RbPuGeTe3 (space group P2_1/m, #11) / r2SCAN+rVV10 shifted to the HSE06 gap / refractive index (589 nm, 17° from c) 2.78 / 589 nm refractive index along an indicatrix axis inclined at 38° to a 3.13 / refractive index for 589 nm light polarised parallel to the b-axis 3.45
C5H7NO3 (space group Fdd2, #43) / r2SCAN+rVV10 shifted to the HSE06 gap / RI at 589 nm (along a) 1.76 / refractive index for 589 nm light polarised parallel to the b-axis 1.75 / c-axis refractive index at 589 nm 1.51
C14H13N3O7 (space group P-1, #2) / r2SCAN+rVV10 shifted to the HSE06 gap / 589 nm refractive index along an indicatrix axis inclined at 31° to a 1.54 / RI at 589 nm (vibration direction 42° from b) 2.08 / refractive index (589 nm, 44° from c) 2.24
Cs4Zr3Se14 (space group C2/c, #15) / r2SCAN+rVV10 shifted to the HSE06 gap / refractive index (589 nm, 7° from c) 2.63 / refractive index for 589 nm light polarised parallel to the b-axis 2.70 / refractive index n for 589 nm light polarised nearly normal to the b–c plane 3.11
AgGaI3Br (space group P1, #1) / r2SCAN shifted to the HSE06 gap with spin–orbit coupling / refractive index (589 nm, 15° from c) 2.11 / RI at 589 nm (vibration direction 46° from b) 2.16 / 589 nm refractive index along an indicatrix axis inclined at 55° to a 2.18
C12H17ClN3O6 (space group Fdd2, #43) / r2SCAN+rVV10 shifted to the HSE06 gap / RI at 589 nm (along a) 1.91 / refractive index for 589 nm light polarised parallel to the b-axis 2.29 / c-axis refractive index at 589 nm 1.84
Sr3Al2N4 (space group Pnna) / r2SCAN shifted to the HSE06 gap / RI at 589 nm (along a) 2.29 / refractive index for 589 nm light polarised parallel to the b-axis 2.28 / c-axis refractive index at 589 nm 2.28
CaLaMgNbO6 (space group Cm, #8) / r2SCAN shifted to the HSE06 gap / refractive index for 589 nm light polarised parallel to the b-axis 2.09 / refractive index n for 589 nm light polarised nearly normal to the b–c plane 2.10 / refractive index (589 nm, 6° from c) 2.13
Sr2RhTeO6 (space group C2/m) / r2SCAN shifted to the HSE06 gap / 589 nm refractive index along an indicatrix axis inclined at 7° to a 2.07 / refractive index at 589 nm nearly normal to the ab plane 2.20 / refractive index for 589 nm light polarised parallel to the b-axis 2.26
Ca5Po4Se (space group Immm, #71) / r2SCAN shifted to the HSE06 gap with spin–orbit coupling / RI at 589 nm (along a) 2.92 / refractive index for 589 nm light polarised parallel to the b-axis 2.90 / c-axis refractive index at 589 nm 2.93
C9H8N2O (space group P-1, #2) / r2SCAN+rVV10 shifted to the HSE06 gap / 589 nm refractive index along an indicatrix axis inclined at 55° to a 1.55 / refractive index (589 nm, 17° from c) 1.96 / 589 nm refractive index along an indicatrix axis inclined at 36° to a 2.39
Al2TeSeCl2 (space group Cm, #8) / r2SCAN+rVV10 shifted to the HSE06 gap / refractive index (589 nm, 14° from c) 2.05 / 589 nm refractive index along an indicatrix axis inclined at 40° to a 2.15 / refractive index for 589 nm light polarised parallel to the b-axis 2.26